{"formula": "atomic N adsorbed on fluorinated rutile SnO2(110), with 4.7 terminal F and 4.7 bridging F per nm²", "case": "coverage 0.78 per nm², reacted: NF (with F from the surface, on Sn)", "xc": "rev-vdW-DF2//r2SCAN+rVV10", "remark": "not checked against measurements; depends on the slab's thickness; other products may be lower", "reactive adsorption energy from the gas (negative if exothermic) [eV]": -1.03}
{"formula": "amorphous SiO2 with 4.1 OH per nm²", "case": "inhibitor layer of benzotriazole (bound by benzotriazole + OH* → C6H4N3* + H2O), 1.45 nm² cell", "xc": "r2SCAN+rVV10", "remark": "this method missed its lab check on layers' densities and losses; one patch of a glass that a learned potential made; the slab has a lower form", "reaction energy per added molecule (from 0 to 0.7 per nm²) [eV]": 0.12, "reaction energy per added molecule (from 0.7 to 1.4 per nm²) [eV]": 0.18}
{"formula": "surface reaction SiH2* → SiH* + H* on the Si-terminated IrSi(011) surface (axes b < a < c)", "xc": "harmonic transition-state theory on r2SCAN+rVV10//rev-vdW-DF2", "remark": "the same calculation in rev-vdW-DF2 missed its lab check on barriers; no saddle, as the path falls straight to the products", "log10 of the forward rate constant in s⁻¹ (200 °C)": 9.2, "log10 of the forward rate constant in s⁻¹ (300 °C)": 9.8, "log10 of the forward rate constant in s⁻¹ (400 °C)": 10.2, "log10 of the backward rate constant in s⁻¹ (300 °C, per site at unit coverages)": 9.4}
{"formula": "ferroelectric LiNbO3", "sg": "R3c", "case": "Ru on Nb's site", "xc": "DD-RSH-CAM", "remark": "less sure for a partly filled d or f shell", "transition level above valence band (+3/+2) [eV]": 1.22, "transition level below conduction band (+3/+2) [eV]": 5.08, "transition level above valence band (0/-1) [eV]": 3.48, "transition level below conduction band (0/-1) [eV]": 2.82, "transition level above valence band (-1/-2) [eV]": 3.98, "transition level below conduction band (-1/-2) [eV]": 2.31}